Simulation summary

amorphous SiO2 with 4.1 OH per nm², reaction O-H* + SiMe4 → O-SiMe3* + CH4 (first ligand exchange), 1.45 nm² cell by r2SCAN+rVV10 (remark: one patch of a glass that a learned potential made; the reference surface relaxed to a lower form) → change in the cell's outward dipole (after the step, with any gaseous product gone, from the surface before the step) 0.14 e Å
Ge(111), with one H on each top Ge atom, etch step (*Ge)GeH3 → *GeH + GeH2(g) (GeH2 leaving; once the site has reacted with 2 H2), 1.25 nm² cell by r2SCAN+rVV10 (remark: may include the relief of strain in an etched pit) → change in the cell's outward dipole (after the step, with any gaseous product gone, from the surface before the step) 0.03 e Å
hydroxylated α-Al<sub>2</sub>O<sub>3</sub>(0001) surface with 15.3 nm⁻² of bridging OH, reaction O-H* + O-Ge(OH)3* → (O)2Ge(OH)2* + H2O (condensation; following O-H* + GeCl4 → O-GeCl3* + HCl and then O-GeCl3* + H2O → O-GeCl2(OH)* + HCl and then O-GeCl2(OH)* + H2O → O-GeCl(OH)2* + HCl and then O-GeCl(OH)2* + H2O → O-Ge(OH)3* + HCl; the grafted Ge is bonded to one O and two OH of the surface), 1.37 nm² supercell by r2SCAN+rVV10 → change in the cell's outward dipole (after the step, with any gaseous product gone, from the surface before the step) -0.01 e Å
otherwise Cl-covered Si(001)-2×1, reaction Si3H8(g) → Si3H7* + H* (dissociative adsorption) at the two atoms of one dimer (bare Si and bare Si), 2.36 nm² cell by r2SCAN+rVV10 → change in the cell's outward dipole (at the transition state, from the surface before the step) 0.38 e Å, Hirshfeld charge of the reacting H atom (at the transition state) -0.05 e, change in the cell's outward dipole (with the products adsorbed, from the surface before the step) 0.18 e Å
silicon (001)-2x1 passivated with hydrogen except at the sites involved, reaction F* + H* → HF(g) (recombinative desorption) at facing atoms of two dimer rows (Ge-F and Ge-H), 2.36 nm² supercell by r2SCAN+rVV10 (remark: a state with two lone dangling bonds may have a lower, spin-polarized form) → change in the cell's outward dipole (after the step, with any gaseous product gone, from the surface before the step) 0.20 e Å
clean (110) surface of AlAs, reaction SbH3(g) → SbH2* + H* (dissociative adsorption; SbH2 goes to the Al atom and H to the As atom) at two bonded surface atoms (bare Al and bare As), 1.36 nm² supercell by r2SCAN+rVV10 → change in the cell's outward dipole (at the transition state, from the surface before the step) 0.01 e Å, change in the cell's outward dipole (with the products adsorbed, from the surface before the step) -0.08 e Å
H-covered AlN(000-1), reaction GaCl(g) + H* → GaHCl* (insertion in a surface bond) at a surface N atom, H on 75% of the outermost-layer atoms, 1.00 nm² cell by r2SCAN+rVV10 → change in the cell's outward dipole (at the transition state, from the surface before the step) -0.49 e Å, change in the cell's outward dipole (with the products adsorbed, from the surface before the step) -0.67 e Å